Calculated properties

N on O's site near the interface of amorphous Al2O3 on amorphous InGaZn4O7, 1.0 Å into the amorphous InGaZn4O7 from interface 1, at a site bonded to 1 Al + 2 Ga + 1 Zn | HSE06 hybrid DFT (remark: one site in one model) | total spin magnetization in charge state +5 0.00 μB | shortest bond length of the N atom, to O, charge state +5 1.207 Å | IAO partial charge on N (charge state +5) 0.38 e
W on Ga's site with added H near the interface of amorphous SiO2 on amorphous InGaZnO4, 0.3 Å into the amorphous InGaZnO4 from interface 1 | HSE06 hybrid DFT (remark: one site in one model; the passivant doesn't stay bonded at the defect; its depth differs with its charge) | total spin magnetization in charge state +4 0.00 μB
H interstitial near the Ge(111) interface with GeO2, on the a-GeO2 side, 2.2 Å from interface 1, bonds to O: 1 at charge +1, 1 at charge -1 | HSE06 hybrid DFT (remark: one site in one model) | total spin magnetization in charge state +1 0.00 μB | shortest bond length of the H atom, to O, charge state +1 1.023 Å | IAO partial charge on H (charge state +1) 0.39 e
C vacancy near the nitrided SiO2/4H-SiC interfaces on both polar faces, 6.4 Å into the 4H-SiC from interface 1, the Si face, (0001), of 4H-SiC against nitrided SiO2, at a site bonded to 4 Si | HSE06 hybrid DFT (remark: one site in one model) | total spin magnetization in charge state -2 0.00 μB | shortest Si-Si distance across the vacancy in charge state -2 2.43 Å